First-principles data

When the (100) surface of titanium tantalum silicide (TiTa$_{2}$Si$_{2}$) (#127) (6.6 Å thin film) is calculated with optB88-vdW (remark: doubtful: it includes the strain energy of another functional's geometry), the surface energy σ is 2.91 J/m².
We ran DFT (r2SCAN) on Co$_{6}$Pd$_{3}$PtNi$_{6}$ intermetallic (#42) and found that its mass density is 10.60 g/cm³, its average distance from each atom to its closest neighbor is 2.523 Å, its lattice parameter a is 7.183 Å, its lattice parameter b is 7.441 Å, its unit-cell edge length c is 14.30 Å and its mean bond length at the Pt site for 12-fold coordination is 2.568 Å.